Calculations on GeO₄Sn in Cmmm with G₀W₀@r2SCAN yield a holes' onset of fast impact ionisation by G0W0 of 8.2 eV, a lifetime of electrons 15 eV above the conduction bottom by G0W0 of 6.59 fs and a calculated band gap by G0W0, as the ionisation rates use it of 3.50 eV.